Task: estimate the HSEsol result for TiSe5 (Cmcm) (-1.2% biaxial strain in the (010) plane).
Answer: calculated VBM–CBM gap 0.0 eV

Q: What does SG4 give for InPd2SbTi2 (No. 40) (at 2.5 gigapascals)?
A: The calculated VBM–CBM gap is 0.4 eV.

Q: What does r2SCAN give for CaSe4W (No. 88)?
A: The calculated VBM–CBM gap is 0.7 eV.

Task: estimate the MN12-SX result for F6HfMg (No. 163).
Answer: calculated VBM–CBM gap 10.3 eV

Q: What does HSE12 give for Ni4PtRh5 (No. 156)?
A: The calculated VBM–CBM gap is 0.0 eV.

Q: What does LDA give for Mn3N2 (I4/mmm) (+2% biaxial strain in the (001) plane) (remark: not the ground state)?
A: The calculated VBM–CBM gap is 0.0 eV.

Task: estimate the HSE03 result for AuIO2Sr2 (No. 166) (same cell size and shape as Ba2AuO2I).
Answer: calculated VBM–CBM gap 3.5 eV

Task: estimate the PBEsol result for Ge2Pt2Y (No. 139).
Answer: calculated VBM–CBM gap 0.0 eV

Task: estimate the r2SCANh result for F6PdSn (No. 166) (same cell size and shape as PdPbF6).
Answer: calculated VBM–CBM gap 2.2 eV

Q: What does LDA give for ordered PbMg0.5Zn0.5Te2 (No. 6)?
A: The calculated VBM–CBM gap is 1.0 eV.

Task: estimate the GW (G0W0@HSE06) result for chalcopyrite zinc silicon arsenide (under biaxial strain of -3.6% in the (110) plane, other dimensions fixed).
Answer: calculated VBM–CBM gap 1.5 eV
When unstrained ZnSiAs2 (chalcopyrite, I-42d) is measured, the band gap is 1.7 eV (300 K, direct).

Task: estimate the HSE06 result for AsGa4In3Sb6 (No. 8).
Answer: calculated VBM–CBM gap 0.2 eV

Task: estimate the HSE06 result for ordered Hf0.25Zr0.75Si2 (No. 6).
Answer: calculated VBM–CBM gap 0.0 eV

Q: What does HSE06 give for Cu2S5Sr2U (No. 12) (+3% [001] uniaxial strain, lateral dimensions fixed)?
A: The calculated VBM–CBM gap is 1.6 eV.

Q: What does HSE06 give for LaNbO6Si (No. 163)?
A: The calculated VBM–CBM gap is 4.8 eV.

Q: What does HSEsol give for a sheet of C3NH5Br?
A: The calculated VBM–CBM gap is 5.2 eV.